Simulation summary

At the HSE06 on r2SCAN geometries level, an H atom (neighbours In at 1.88 Å (which has 4 O), In at 2.07 Å (3 O); nearest O at 2.62 and 2.68 Å) at an O vacancy holding one H (charge -1; as H on metal; the missing O was bonded to 2 In and 1 Zn; nearest metals In at 1.9 Å, In at 2.0 Å, In at 2.6 Å, Ga at 3.2 Å and Ga at 3.3 Å) in InGaZnO$_4$ (amorphous, quench rate = 270 K/ps) (remark: such values missed their lab check, which had only other elements; a learned potential made the glass; metals trap two of the electrons, and in HSE06 such forms are almost never as stable as charge +1; includes a lasting rearrangement of the glass) shows a ²H C_Q of 0.054 MHz and an asymmetry parameter of the nuclear quadrupole interaction of 0.20.